We ran derived from G0W0 with the Wannier-Mott model (from r2SCAN) on InLiSe₄Zn₂ (space group Pmn2₁) and found that its calculated mismatch between the optical gap and 2.5 eV is 0.32 eV.